Computed values

GaSiO₃ (space group No. 162) | HSE06 with independent particles, at 248 nm | Δn at 248 nm (HSE06 bands, for hν < direct Eg): 0.149 | sub-direct-gap refractive index at 248 nm calculated with the HSE06 hybrid functional: 1.96